[HSE06 on r2SCAN geometries] amorphous In-Zn oxide (In:Zn = 1:5), Zn atom (bonded to 4 O at 1.92 to 2.01 Å), defect-free, quenched sample 1 (remark: such values missed their lab check; a learned potential made the glass): C_Q (e²qQ/h) of ⁶⁷Zn = 31.3 MHz
[HSE06 on r2SCAN geometries] amorphous InGaZnO4 of low density (4.75 g/cm³), Zn atom (bonded to 4 O; 3.08 Å from the defect) at an O vacancy (charge 0; the missing O was bonded to 1 In and 3 Zn; nearest metals Zn at 1.6 Å, In at 1.6 Å, Zn at 2.3 Å, Zn at 3.0 Å and Zn at 3.1 Å) (remark: such values missed their lab check; a learned potential made the glass; includes a lasting rearrangement of the glass): C_Q (e²qQ/h) of ⁶⁷Zn = 8.2 MHz
[r²SCAN] a-In–Ga–Zn–O with cation ratio In:Ga:Zn = 1:3:6, Zn atom (bonded to 4 O at 1.88 to 2.02 Å), quenched sample no. 3, free of defects (remark: such values missed their lab check; a learned potential made the glass; the sign means little, as η is near 1): C_Q (e²qQ/h) of ⁶⁷Zn = 20.7 MHz, quadrupolar asymmetry = 0.90
[LAK on r2SCAN geometries] a-In–Ga–Zn–O with cation ratio In:Ga:Zn = 1:1:2, Zn atom (bonded to 4 O; 3.39 Å from the defect) at an O vacancy holding one H (charge +1; as H on metal; the missing O was bonded to 1 In, 1 Ga and 2 Zn; nearest metals Zn at 2.0 Å, Zn at 2.0 Å, In at 2.2 Å, Ga at 2.5 Å and Zn at 3.4 Å) (remark: such values missed their lab check; a learned potential made the glass): C_Q (e²qQ/h) of ⁶⁷Zn = -24.5 MHz
[r²SCAN] a-In–Ga–Zn–O with cation ratio In:Ga:Zn = 1:1:4, Zn atom (bonded to 4 O; 3.91 Å from the defect) at an O vacancy (charge +2; the missing O was bonded to 1 In and 3 Zn; nearest metals Zn at 2.0 Å, Zn at 2.3 Å, In at 2.4 Å, Zn at 2.6 Å and Zn at 3.3 Å) (remark: such values missed their lab check; a learned potential made the glass; the sign means little, as η is near 1): C_Q (e²qQ/h) of ⁶⁷Zn = 18.1 MHz, quadrupolar asymmetry = 0.95
[LAK on r2SCAN geometries] a-In–Ga–Zn–O with cation ratio In:Ga:Zn = 4:2:3, Zn atom (neighbours O at 1.84, 1.91, 2.02 and 2.18 Å; nearest metal In at 2.98 Å; 3.22 Å from the defect) at interstitial H (charge +1; as a hydroxyl; nearest metals In at 2.7 Å, Ga at 2.7 Å, In at 2.8 Å, In at 2.8 Å and Ga at 3.2 Å) (remark: such values missed their lab check; a learned potential made the glass): C_Q (e²qQ/h) of ⁶⁷Zn = -33.6 MHz, quadrupolar asymmetry = 0.60
[r²SCAN] amorphous indium-zinc oxide (1:1 In:Zn), Zn atom (bonded to 4 O; to 5 O without the defect; 2.45 Å from the defect) at an O vacancy holding one H (charge -1; as H on metal; the missing O was bonded to 1 In and 3 Zn; nearest metals Zn at 1.8 Å, Zn at 2.1 Å, In at 2.2 Å, Zn at 2.4 Å and Zn at 3.3 Å) (remark: such values missed their lab check; a learned potential made the glass; it may ionize in a larger cell; metals trap two of the electrons, and in HSE06 such forms are almost never as stable as charge +1): C_Q (e²qQ/h) of ⁶⁷Zn = 24.4 MHz, quadrupolar asymmetry = 0.41
[HSE06 on r2SCAN geometries] amorphous indium-zinc oxide (1:3 In:Zn), Zn atom (bonded to 4 O at 1.90 to 2.11 Å), quenched sample no. 3, free of defects (remark: such values missed their lab check; a learned potential made the glass): C_Q (e²qQ/h) of ⁶⁷Zn = 21.7 MHz
[HSE06 on r2SCAN geometries] amorphous gallium-zinc oxide (1:5 Ga:Zn), Zn atom (bonded to 3 O and 1 H; to 4 O without the defect; 1.79 Å from the defect) at an O vacancy holding two H (charge +2; as one H on metal and a hydroxyl; the missing O was bonded to 2 Ga and 1 Zn; nearest metals Ga at 1.4 Å, Zn at 1.9 Å, Ga at 2.3 Å, Zn at 3.6 Å and Zn at 3.6 Å) (remark: such values missed their lab check; a learned potential made the glass; includes a lasting rearrangement of the glass): C_Q (e²qQ/h) of ⁶⁷Zn = -28.4 MHz
[HSE06 on r2SCAN geometries] amorphous gallium-zinc oxide (1:1 Ga:Zn), Zn atom (with a share of the trapped electrons; neighbours O at 1.99 and 2.01 Å; nearest metal Ga at 2.41 Å; 2.21 Å from the defect) at an O vacancy holding one H (charge -1; as H on metal; the missing O was bonded to 2 Ga and 2 Zn; nearest metals Zn at 1.9 Å, Ga at 2.1 Å, Ga at 2.1 Å, Zn at 2.2 Å and Zn at 3.2 Å) (remark: such values missed their lab check; a learned potential made the glass; metals trap two of the electrons, and in HSE06 such forms are almost never as stable as charge +1): C_Q (e²qQ/h) of ⁶⁷Zn = 46.4 MHz, quadrupolar asymmetry = 0.50
[r²SCAN] amorphous In-Ga-Zn oxide (In:Ga:Zn = 2:2:1), Zn atom (bonded to 4 O; 3.67 Å from the defect) at interstitial H (charge -1; as H on metal; nearest metals Zn at 1.6 Å, In at 2.3 Å, In at 2.6 Å, Ga at 3.4 Å and In at 3.6 Å) (remark: such values missed their lab check; a learned potential made the glass; usually not the lowest form at this charge): C_Q (e²qQ/h) of ⁶⁷Zn = 30.4 MHz, quadrupolar asymmetry = 0.66
[HSE06 on r2SCAN geometries] a-In–Ga–Zn–O with cation ratio In:Ga:Zn = 2:1:2, Zn atom (bonded to 4 O at 1.92 to 2.06 Å), quenched sample no. 4, free of defects (remark: such values missed their lab check; a learned potential made the glass; the sign means little, as η is near 1): C_Q (e²qQ/h) of ⁶⁷Zn = 12.4 MHz
[r²SCAN] amorphous In-Ga-Zn oxide (In:Ga:Zn = 5:1:6), Zn atom (bonded to 4 O; to 5 O without the defect; 2.38 Å from the defect) at an O vacancy holding two H (charge +2; as one H on metal and a hydroxyl; the missing O was bonded to 1 In and 3 Zn; nearest metals Zn at 1.8 Å, In at 2.0 Å, Zn at 2.4 Å, Zn at 2.4 Å and In at 3.6 Å) (remark: such values missed their lab check; a learned potential made the glass; includes a lasting rearrangement of the glass): C_Q (e²qQ/h) of ⁶⁷Zn = 26.0 MHz, quadrupolar asymmetry = 0.86
[r²SCAN] amorphous gallium-zinc oxide (5:1 Ga:Zn), Zn atom (bonded to 4 O; 3.28 Å from the defect) at interstitial H (charge -1; as H on metal; nearest metals Ga at 1.5 Å, Ga at 2.0 Å, Ga at 3.2 Å, Zn at 3.3 Å and Ga at 3.6 Å) (remark: such values missed their lab check; a learned potential made the glass; usually not the lowest form at this charge; includes a lasting rearrangement of the glass): C_Q (e²qQ/h) of ⁶⁷Zn = -13.7 MHz, quadrupolar asymmetry = 0.44